DFT results

r²SCAN+rVV10 run on C10H13Cl3N4Ni in Cc finished: effective valence band density of states (300 K) = 2.4e+20 cm⁻³, energy separation to the next valence band of the same spin = 0.00 eV, absolute VBM↑–VBM↓ separation = 0.05 eV
r2SCAN run on CuAuZn2 in Pmmn finished: width of the photon-energy range with hyperbolic dispersion = 0.00 eV, mean ε2 over 800–2500 nm (interband only, no Drude term) = 20
r²SCAN+rVV10 run on Rb2KGaBr4 in P2/m finished: heat of formation = -1.59 eV per atom
r2SCAN run on La5Ru3In2 in I213 finished: 450 nm reflectance = 54 %, 550 nm reflectance = 55 %, 633 nm reflectance = 54 %, 650 nm reflectance = 53 %
r2SCAN run on NaBa2ReN4 in P2_1/m finished: shear modulus G = 24.7 GPa, Young's modulus E = 64.9 GPa, Poisson coefficient = 0.32, density ρ = 6.13 g/cc, inverse volume compressibility = 52.7 GPa, universal anisotropy index A^U = 2.1
r2SCAN run on o-Fe7C3 in Pnma finished: elastic stiffness C11 = 364 GPa, elastic stiffness C12 = 175 GPa, elastic stiffness C13 = 177 GPa, elastic stiffness C22 = 388 GPa, elastic stiffness C23 = 184 GPa, elastic stiffness C33 = 396 GPa
HSE06 run on Sr2NbO3N in Cmcm finished: theoretical smallest direct band-gap energy Eg,dir = 1.52 eV, theoretical band gap in the presence of spin-orbit coupling = 1.52 eV
r2SCAN run on Y2Fe2Rh2IrB4 in Fmmm finished: B-site Vzz = 0.94 ×10²¹ V/m², quadrupole asymmetry parameter for boron = 0.60, magnitude of the B quadrupole coupling constant = 0.926 MHz, highest-frequency B NQR line = 0.490 MHz
r2SCAN run on Ni9SnSi2 in P4/mmm, 119Sn Mössbauer resonance finished: tin isomer shift referenced to SnO2 or CaSnO3 = 1.45 mm/s, nuclear quadrupole splitting of Sn = -0.31 mm/s, Sn-site Vzz = 3.72 ×10²¹ V/m², quadrupole asymmetry parameter for tin = 0.00
r²SCAN+U run on orthorhombic langbeinite-type K2Co2(SO4)3 finished: V/N = 12.9 A^3/atom
r2SCAN run on La5Ga4 in C2/m finished: La 5d PDOS per atom integrated over occupied states = 2.1, occupied La 5d band center relative to the Fermi level = -1.30 eV, La 4f PDOS per atom integrated over occupied states = 0.1, occupied La 4f band center relative to the Fermi level = -0.86 eV, Ga 4s PDOS per atom integrated over occupied states = 1.1, occupied Ga 4s band center relative to the Fermi level = -5.82 eV
r2SCAN run on Ti3PdZn4 in Pmmn finished: Bader partial charge averaged over Ti sites = 0.81 e, Bader partial charge averaged over Pd sites = -0.96 e, Bader partial charge averaged over Zn sites = -0.37 e